First-principles data

BN [F-43m], B-on-N antisite defect (B(N)), charge +1, spin 1/2, about Cs symmetry, nucleus: B with 3 B at 1.60 to 1.73 Å, part of the defect and with the most spin
functional: DD-PBE0 on HSE06 geometries
remark: the ground state is unsure
isotropic hyperfine parameter a for ¹¹B: 3.19 MHz
A_dip(¹¹B) (A∥ = A_iso + 2A_dip): 36.8 MHz
integrated spin magnetization in the atom's Voronoi volume: 0.358 electrons

4H-SiC, B substitutional on C paired with a Cl substitutional on C (B(C)–Cl(C)), 4H polytype, charge +1, spin 1/2, on the hexagonal site of C and the quasi-cubic site of C, about Cs symmetry, nucleus: B with 4 Si at 1.85 to 1.94 Å, part of the defect, 5.39 Å from the atom with the most spin
functional: r2SCAN on HSE06 geometries
remark: in a test radical the isotropic part was over 25% off the all-electron value
isotropic hyperfine parameter a for ¹¹B: 0.00 MHz
A_dip(¹¹B) (A∥ = A_iso + 2A_dip): 0.13 MHz

periclase (MgO), B substitutional on Mg paired with a Ti substitutional on Mg (B(Mg)–Ti(Mg)), charge 0, spin 3/2, about C1 symmetry, nucleus: B with 3 O at 1.51 to 1.54 Å and 3 Mg at 2.51 to 2.54 Å, part of the defect, 3.03 Å from the atom with the most spin
functional: PBEsol on HSE06 geometries
remark: a state with opposed spins is lower; the ground state is unsure
isotropic hyperfine parameter a for ¹¹B: 188 MHz
A_dip(¹¹B) (A∥ = A_iso + 2A_dip): 9.92 MHz
e²qQ/h for ¹¹B: -0.80 MHz
integrated spin magnetization in the atom's Voronoi volume: 0.558 electrons

wurtzite AlN, B substitutional on Al paired with a B substitutional on Al (B(Al)–B(Al)), charge -1, spin 1/2, about C1 symmetry, nucleus: B with 3 N at 1.58 to 1.59 Å, part of the defect and with the most spin
functional: PBEsol on HSE06 geometries
remark: this charge is never the stable one
isotropic hyperfine parameter a for ¹¹B: 78.4 MHz
A_dip(¹¹B) (A∥ = A_iso + 2A_dip): 29.2 MHz
e²qQ/h for ¹¹B: 0.34 MHz
integrated spin magnetization in the atom's Voronoi volume: 0.419 electrons